First-principles data

Compound & Space group & System & Functional & Remark & Result \\
\hline
RhPt & R$\bar{3}$m, no. 166 & - & optB88-vdW & - & DOS near E$_F$ (about ±0.4 eV) 1.557 states/eV per atom \\
Co$_3$Au & Pm$\bar{3}$m, no. 221 & (1 1 1) face, 6.3 Å thick film & DFT (PBE) & doubtful & electron spin polarization in an energy window around E$_F$ -77.91 % \\
HfZr$_2$TiO$_8$ & C222, no. 21 & point defect $\mathrm{N_{O}}$ (next to 1 Hf and 2 Zr), x_N = 12.5% & PBE0 & - & calculated energy of the lowest unoccupied state relative to the highest occupied state 2.884 eV; cell spin magnetic moment 1 Bohr magnetons; highest spin magnetic moment among all atomic sites 0.540 Bohr magnetons \\
HfVO$_4$ & Pmn2$_1$, no. 31 & neutral vanadium-on-Hf antisite, 24 atoms per supercell & mBJ & - & calculated energy of the lowest unoccupied state relative to the highest occupied state 0.660 eV \\